Simulation summary

Within DFT (LDA), the (001) surface plane of monoclinic GeO2 (P21/c, #14) (4.4 Å thick film) is found to have an IP of 7.33 eV. The (110) surface plane of Zn2SnO4 (Cmmm, #65) (4.8 Å thick film) was studied in DFT (r2SCAN), where its IP equals 6.31 eV. Measurements on Zn2SnO4 (Fd-3m) find an ionisation energy of 7.94 eV.